Computed values

At the TASK on r2SCAN+rVV10 geometries level, hexagonal MoSe<sub>2</sub> (2H, P63/mmc) with 6.25% F occupancy of the Se site (2.0×10²¹ F atoms/cm³) (bulk layered crystal, periodic array of neutral dopants, at the undoped r2SCAN+rVV10 lattice, site symmetry m, no spin-orbit coupling) (remark: not checked against measurements; another form is close in energy, and other methods may prefer it) shows a computed second-lowest majority-spin in-gap impurity band, mean energy above the VBM of 1.24 eV, a computed lowest energy of the second-lowest majority-spin impurity band in the forbidden gap, measured from the valence-band maximum of 1.01 eV, a computed maximum energy of the second-lowest majority-spin in-gap impurity band above the VBM of 1.48 eV, an occupation of the second-lowest majority-spin in-gap impurity band of 0.0 %, a localisation on F of the next-to-lowest majority-spin impurity band in the gap of 3 % and a weight of the second-lowest majority-spin in-gap impurity band on the atoms neighboring F of 80 %.
According to HSE06 on r2SCAN geometries, Be-doped 3C-SiC (F-43m) with 3.12% of the C sites substituted (1.5×10²¹ cm⁻³) (periodic array of neutral dopants, at the undoped r2SCAN lattice, site symmetry -42m, no spin-orbit coupling) (remark: not checked against measurements; another form is close in energy, and other methods may prefer it; the valence band edge is ill-defined) has a computed second-lowest majority-spin in-gap impurity band, mean energy above the VBM of 0.67 eV, a computed lowest energy of the second-lowest majority-spin impurity band in the forbidden gap, measured from the valence-band maximum of 0.46 eV, a computed maximum energy of the second-lowest majority-spin in-gap impurity band above the VBM of 0.79 eV, an occupation of the second-lowest majority-spin in-gap impurity band of 100 %, a localisation on Be of the next-to-lowest majority-spin impurity band in the gap of 23 % and a weight of the second-lowest majority-spin in-gap impurity band on the atoms neighboring Be of 25 %.
According to DFT (r2SCAN), Mn-doped 3C-SiC (F-43m) with 3.12% of the C sites substituted (1.5×10²¹ cm⁻³) (periodic array of neutral dopants, at the undoped r2SCAN lattice, site symmetry m, no spin-orbit coupling) (remark: not checked against measurements; another form is close in energy, and other methods may prefer it; the valence band edge is ill-defined) has a computed second-lowest majority-spin in-gap impurity band, mean energy above the VBM of 0.96 eV, a computed lowest energy of the second-lowest majority-spin impurity band in the forbidden gap, measured from the valence-band maximum of 0.89 eV, a computed maximum energy of the second-lowest majority-spin in-gap impurity band above the VBM of 1.04 eV, an occupation of the second-lowest majority-spin in-gap impurity band of 100 %, a localisation on Mn of the next-to-lowest majority-spin impurity band in the gap of 73 % and a weight of the second-lowest majority-spin in-gap impurity band on the atoms neighboring Mn of 4 %.
At the HSE06 on r2SCAN geometries level, the 4H polytype of SiC (P6₃mc) with vanadium substituted for 2.78% of its carbon atoms (1.3×10²¹ dopants per cm³) (periodic array of neutral dopants, site beside 4 Si (hexagonal), at the undoped r2SCAN lattice, site symmetry m, no spin-orbit coupling) (remark: not checked against measurements; another form is close in energy, and other methods may prefer it) shows a computed second-lowest majority-spin in-gap impurity band, mean energy above the VBM of 0.76 eV, a computed lowest energy of the second-lowest majority-spin impurity band in the forbidden gap, measured from the valence-band maximum of 0.53 eV, a computed maximum energy of the second-lowest majority-spin in-gap impurity band above the VBM of 1.01 eV, an occupation of the second-lowest majority-spin in-gap impurity band of 100 %, a localisation on V of the next-to-lowest majority-spin impurity band in the gap of 49 % and a weight of the second-lowest majority-spin in-gap impurity band on the atoms neighboring V of 19 %.